r2SCAN+rVV10 gives zinc-blende MgSe a shear modulus of 17 GPa and an elastic modulus of 46 GPa.
r2SCAN+rVV10 predicts that LaP3O9 in C222_1, No. 20 has a theoretical density of 3.48 g/cc, an energy relative to competing phases of -2 meV/atom and a cohesive energy Ec of 5.88 eV/atom. In experiments on LaP3O9 (amorphous), the density is 3.26 g/cm³ (melt-quenched glass).
r²SCAN predicts that Co5Ga6 (001) in Immm, No. 71 (remark: on (001), O next to Co and Ga, H to Co) has a H2O dissociated-state energy with the fragments next to each other (r2SCAN meta-GGA) of -0.29 eV.
r²SCAN gives La3Ta2P2N4 in I4/mmm, No. 139 a bulk modulus B of 137 GPa.
r2SCAN+U gives BaAg2MnV2O8 in P-3 (remark: the magnetic order is undecided) a maximum atomic magnetic moment μ_max of 4.18 μB, a saturation magnetization of 0.30 T and an energy by which FM order is favored over the best competing order of 0.0 meV per magnetic atom.
r²SCAN gives Ca3GaAs3 in Pnma, No. 62 a bulk modulus B of 50 GPa.
GGA-PBEsol predicts that Hf3OsCu2 (20-21) in P-3m1, No. 164 has a work function Φ of 3.40 eV.
RPBE predicts that AgInTeSe (012) in I2_12_12_1, No. 24 (remark: relaxed again to a volume 10% larger than its try's) has a ΔE_C (RPBE) of 4.59 eV.
the study of adsorption in HSE06+D4 (starting from r2SCAN's structures) predicts that Ti3V3Ge5 (100) in C2/m, No. 12 has an adsorption energy E_ads of OH calculated using HSE06 with the D4 dispersion correction of -2.06 eV.
r2SCAN+rVV10 predicts that Ba2Sb2S5 in Pca2_1, No. 29 has a bulk modulus B of 31 GPa.
r²SCAN gives Mg4Ga8BO16 in P1, No. 1 (without spin polarization) a theoretical density of 4.99 g/cc, a cohesive energy Ec of 4.94 eV/atom and a DOS(EF) of 0.055 per eV per atom.
DD-RSH-CAM with spin-orbit coupling gives ZnBeTe2 in I-42d, No. 122 a calculated Eg of 2.77 eV.